According to r2SCAN+rVV10 shifted to the HSE06 gap, CsAgPu2S4 [Cmcm] has a RI (long-wavelength limit) of 2.51, an electronic contribution to the dielectric constant of 6.31, a real refractive index (589 nm) of 2.76, a zero-frequency electronic birefringence Δn(0) of 0.074, an optical birefringence at 589 nm of 0.731 and an E_onset (direct absorption, α = 1/μm) of 1.57 eV.
According to r2SCAN shifted to the HSE06 gap, Li3ScRh2O6 [C2/m] has a RI (long-wavelength limit) of 2.24, an electronic contribution to the dielectric constant of 5.00, a real refractive index (589 nm) of 2.32, a zero-frequency electronic birefringence Δn(0) of 0.234, an optical birefringence at 589 nm of 0.267 and an Abbe's number of 20.
According to r2SCAN shifted to the HSE06 gap, EuCuTeF [P4/nmm] has a RI (long-wavelength limit) of 2.56, an electronic contribution to the dielectric constant of 6.54, a real refractive index (589 nm) of 2.80, a zero-frequency electronic birefringence Δn(0) of 0.112, an optical birefringence at 589 nm of 0.143 and an E_onset (direct absorption, α = 1/μm) of 2.46 eV.
At the r2SCAN+U shifted to the HSE06 gap level, La2CrO5 [Pnma] shows a RI (long-wavelength limit) of 2.03, an electronic contribution to the dielectric constant of 4.12, a real refractive index (589 nm) of 2.08, a zero-frequency electronic birefringence Δn(0) of 0.040, an optical birefringence at 589 nm of 0.050 and an Abbe's number of 25.
According to r2SCAN+U+rVV10 shifted to the HSE06 gap, RbCdTiCl6 [Cc] has a RI (long-wavelength limit) of 1.72, an electronic contribution to the dielectric constant of 2.95, a real refractive index (589 nm) of 1.75, a zero-frequency electronic birefringence Δn(0) of 0.027, an optical birefringence at 589 nm of 0.033 and an E_onset (direct absorption, α = 1/μm) of 2.96 eV.
According to r2SCAN+U shifted to the HSE06 gap, Na3MnCr3O8 [R-3m] has a RI (long-wavelength limit) of 2.03, an electronic contribution to the dielectric constant of 4.12, a real refractive index (589 nm) of 2.10, a zero-frequency electronic birefringence Δn(0) of 0.231, an optical birefringence at 589 nm of 0.270 and an Abbe's number of 18.
According to r2SCAN+rVV10 shifted to the HSE06 gap, Tl2MnGeTe4 [I-42m] has a RI (long-wavelength limit) of 3.46, an electronic contribution to the dielectric constant of 12.0, a real refractive index (589 nm) of 4.14, a zero-frequency electronic birefringence Δn(0) of 0.180, an optical birefringence at 589 nm of 0.190 and an E_onset (direct absorption, α = 1/μm) of 1.19 eV.
At the r2SCAN shifted to the HSE06 gap level, LiGd4CuO8 [Cmmm] shows a RI (long-wavelength limit) of 2.14, an electronic contribution to the dielectric constant of 4.56, a real refractive index (589 nm) of 2.24, a zero-frequency electronic birefringence Δn(0) of 0.239, an optical birefringence at 589 nm of 0.330 and an E_onset (direct absorption, α = 1/μm) of 2.71 eV.
At the r2SCAN shifted to the HSE06 gap level, alpha-Al2S3 [P61] shows a RI (long-wavelength limit) of 2.17, an electronic contribution to the dielectric constant of 4.72, a real refractive index (589 nm) of 2.24, a zero-frequency electronic birefringence Δn(0) of 0.040, an optical birefringence at 589 nm of 0.044 and an Abbe's number of 25.
According to r2SCAN shifted to the HSE06 gap, FeTh2S5 [C2/c] has a RI (long-wavelength limit) of 2.67, an electronic contribution to the dielectric constant of 7.12, a real refractive index (589 nm) of 2.83, a zero-frequency electronic birefringence Δn(0) of 0.081, an optical birefringence at 589 nm of 0.109 and an E_onset (direct absorption, α = 1/μm) of 2.61 eV.
According to r2SCAN shifted to the HSE06 gap, Gd3Sb5O12 [I-43m] has a RI (long-wavelength limit) of 2.13, an electronic contribution to the dielectric constant of 4.53, a real refractive index (589 nm) of 2.20, an Abbe's number of 21, an E_onset (direct absorption, α = 1/μm) of 4.27 eV and a computed onset–gap separation (E_onset − E_gap) of 0.02 eV.
At the r2SCAN+rVV10 shifted to the HSE06 gap level, K2YNpSe4 [P2/m] shows a RI (long-wavelength limit) of 2.33, an electronic contribution to the dielectric constant of 5.45, a real refractive index (589 nm) of 2.59, a zero-frequency electronic birefringence Δn(0) of 0.301, an optical birefringence at 589 nm of 0.470 and an E_onset (direct absorption, α = 1/μm) of 1.61 eV.
At the r2SCAN+rVV10 shifted to the HSE06 gap level, RbSrCdBr5 [C2/c] shows a RI (long-wavelength limit) of 1.71, an electronic contribution to the dielectric constant of 2.93, a real refractive index (589 nm) of 1.75, a zero-frequency electronic birefringence Δn(0) of 0.028, an optical birefringence at 589 nm of 0.031 and an Abbe's number of 30.
According to r2SCAN shifted to the HSE06 gap, Li4CuO3 [Cc] has a RI (long-wavelength limit) of 1.81, an electronic contribution to the dielectric constant of 3.27, a real refractive index (589 nm) of 1.88, a zero-frequency electronic birefringence Δn(0) of 0.190, an optical birefringence at 589 nm of 0.248 and an Abbe's number of 14.
According to r2SCAN+rVV10 shifted to the HSE06 gap, C8H18BrNO2SZn [P-1] has a RI (long-wavelength limit) of 1.61, an electronic contribution to the dielectric constant of 2.60, a real refractive index (589 nm) of 1.63, a zero-frequency electronic birefringence Δn(0) of 0.062, an optical birefringence at 589 nm of 0.069 and an Abbe's number of 42.
At the r2SCAN+U shifted to the HSE06 gap level, Fr2LiCeBr6 [Fm-3m] shows a RI (long-wavelength limit) of 1.69, an electronic contribution to the dielectric constant of 2.84, a real refractive index (589 nm) of 1.71, an Abbe's number of 51, an E_onset (direct absorption, α = 1/μm) of 6.13 eV and a computed onset–gap separation (E_onset − E_gap) of 1.32 eV.
At the r2SCAN+rVV10 shifted to the HSE06 gap level, Rb2TcBr4F2 [C2/m] shows a RI (long-wavelength limit) of 1.86, an electronic contribution to the dielectric constant of 3.47, a real refractive index (589 nm) of 1.94, a zero-frequency electronic birefringence Δn(0) of 0.251, an optical birefringence at 589 nm of 0.328 and an Abbe's number of 13.
At the r2SCAN+U shifted to the HSE06 gap level, Ca2CrAsO6 [P21/m] shows a RI (long-wavelength limit) of 2.03, an electronic contribution to the dielectric constant of 4.12, a real refractive index (589 nm) of 2.08, a zero-frequency electronic birefringence Δn(0) of 0.037, an optical birefringence at 589 nm of 0.036 and an Abbe's number of 27.
At the r2SCAN shifted to the HSE06 gap level, NaAg(CN)2 [C2/c] shows a RI (long-wavelength limit) of 1.77, an electronic contribution to the dielectric constant of 3.13, a real refractive index (589 nm) of 1.83, a zero-frequency electronic birefringence Δn(0) of 0.220, an optical birefringence at 589 nm of 0.195 and an Abbe's number of 17.
According to r2SCAN shifted to the HSE06 gap, K2PbGeO4 [Pmn21] has a RI (long-wavelength limit) of 1.82, an electronic contribution to the dielectric constant of 3.32, a real refractive index (589 nm) of 1.87, a zero-frequency electronic birefringence Δn(0) of 0.054, an optical birefringence at 589 nm of 0.069 and an Abbe's number of 23.
At the r2SCAN+rVV10 shifted to the HSE06 gap level, Cs8P2S [Immm] shows a RI (long-wavelength limit) of 2.45, an electronic contribution to the dielectric constant of 6.01, a real refractive index (589 nm) of 3.01, a zero-frequency electronic birefringence Δn(0) of 0.115, an optical birefringence at 589 nm of 1.261 and an E_onset (direct absorption, α = 1/μm) of 1.63 eV.
At the r2SCAN+rVV10 shifted to the HSE06 gap level, CsAgAl2Br8 [P-3] shows a RI (long-wavelength limit) of 1.82, an electronic contribution to the dielectric constant of 3.30, a real refractive index (589 nm) of 1.85, a zero-frequency electronic birefringence Δn(0) of 0.007, an optical birefringence at 589 nm of 0.007 and an Abbe's number of 35.
According to r2SCAN+rVV10 shifted to the HSE06 gap, KAgPS3 [C2/m] has a RI (long-wavelength limit) of 2.26, an electronic contribution to the dielectric constant of 5.10, a real refractive index (589 nm) of 2.38, a zero-frequency electronic birefringence Δn(0) of 0.058, an optical birefringence at 589 nm of 0.111 and an E_onset (direct absorption, α = 1/μm) of 2.62 eV.
At the r2SCAN+rVV10 shifted to the HSE06 gap level, Cs3NaAg2P2 [Pm] shows a RI (long-wavelength limit) of 2.61, an electronic contribution to the dielectric constant of 6.81, a real refractive index (589 nm) of 3.34, a zero-frequency electronic birefringence Δn(0) of 0.392, an optical birefringence at 589 nm of 0.974 and an E_onset (direct absorption, α = 1/μm) of 1.68 eV.